tetragonal LiFe(SeO3)2 (space group I-42d) / r2SCAN+U and HSE06 / strongest infrared line wavenumber: 710 1/cm / integrated intensity of the strongest infrared absorption band: 1678 km/mol / total IR intensity: 7518 km/mol / maximum polar LO phonon wavenumber: 851 1/cm
monoclinic EuPS3 (space group P21/c) / r2SCAN and HSE06 / strongest infrared line wavenumber: 569 1/cm / integrated intensity of the strongest infrared absorption band: 358 km/mol / total IR intensity: 1298 km/mol / maximum polar LO phonon wavenumber: 617 1/cm
cubic V4SiTe4S4 (space group F-43m) / r2SCAN and PBEsol+U / strongest infrared line wavenumber: 361 1/cm / integrated intensity of the strongest infrared absorption band: 428 km/mol / total IR intensity: 703 km/mol / maximum polar LO phonon wavenumber: 412 1/cm
cubic MgCo2S4 (magnesium cobalt sulfide) (space group Fd-3m) / DFT (r2SCAN) / strongest infrared line wavenumber: 409 1/cm / integrated intensity of the strongest infrared absorption band: 296 km/mol / total IR intensity: 843 km/mol / maximum polar LO phonon wavenumber: 415 1/cm
monoclinic Nd2MgRuO6 (space group P21/c) / r2SCAN and HSE06 / strongest infrared line wavenumber: 579 1/cm / integrated intensity of the strongest infrared absorption band: 1043 km/mol / total IR intensity: 8970 km/mol / maximum polar LO phonon wavenumber: 712 1/cm
triclinic Mn2(PO4)(P2O7) (space group P-1) / r2SCAN+U and HSE06 / strongest infrared line wavenumber: 994 1/cm / integrated intensity of the strongest infrared absorption band: 2696 km/mol / total IR intensity: 18035 km/mol / maximum polar LO phonon wavenumber: 1277 1/cm
MgZnS2 (space group P-4m2) / DFT (r2SCAN) / strongest infrared line wavenumber: 272 1/cm / integrated intensity of the strongest infrared absorption band: 463 km/mol / total IR intensity: 1324 km/mol / maximum polar LO phonon wavenumber: 423 1/cm
monoclinic CuAl2CrTi2S8 (space group Cm) / r2SCAN+U and HSE06 / strongest infrared line wavenumber: 292 1/cm / integrated intensity of the strongest infrared absorption band: 846 km/mol / total IR intensity: 6581 km/mol / maximum polar LO phonon wavenumber: 456 1/cm